Simulation summary

At the r2SCAN+U level, monoclinic Ba2CoTaO6 [C2/m, no. 12] shows a maximum local magnetic moment of 3.02 μ_B, a spontaneous magnetization of 0.00 T and an energetic preference for ferromagnetism over the lowest-lying alternative ordering of -2 meV per magnetic atom. According to DFT-r2SCAN, tetragonal WMnB [P4/m, no. 83] has a magnetization μ_0M (r2SCAN) of 0.00 T. According to DFT-r2SCAN, orthorhombic Ba8Hg2O7I2 [C222, no. 21] has a formation energy per atom of -2.28 eV atom⁻¹. According to r2SCAN+rVV10, KSrNbTcO6 [F-43m] has a spontaneous magnetization of 0.00 T and an energetic preference for ferromagnetism over the lowest-lying alternative ordering of -156.4 meV per magnetic atom. According to DFT-r2SCAN, NaCu3O4 [Pm-3n] has a crystal density of 5.84 g/cc, a cohesion energy of 3.94 eV atom⁻¹ and an electronic DOS g(EF) of 0.292 per eV per atom. According to DFT-r2SCAN, rhombohedral Ti4WC5 [R-3m, no. 166] has a formation energy per atom of -0.80 eV atom⁻¹. At the DFT-r2SCAN level, orthorhombic YbIrB4 [Cmmm, no. 65] shows a net magnetic moment μ of 0.00 μ_B/atom. At the DFT-r2SCAN level, orthorhombic GdCoB4 [Pbam, no. 55] shows a crystal density of 7.41 g/cc, an E_compound − E_competing phases of 24 meV per atom, a cohesion energy of 6.13 eV atom⁻¹ and an electronic DOS g(EF) of 0.21 per eV per atom. At the DFT-r2SCAN level, orthorhombic LaPdAl4 [Pmma, no. 51] shows a volume of 19.4 Å3/atom. At the DFT-PBE level, orthorhombic sodium cyanate [Ima2, no. 46] shows a net magnetic moment μ of 0.00 μ_B/atom. At the DFT-r2SCAN level, the hexagonal Pa2Ru3Os3B4(10-10) surface [P6/mmm, no. 191] shows a surface formation energy of 2.55 J/m². According to r2SCAN+U, trigonal FeTiI4 [P-3m1, no. 164] has a formation energy per atom of -0.72 eV atom⁻¹.